Calculated properties

According to HSE06, CeZrV2O6 (R3) has a calculated min. direct gap of 2.03 eV.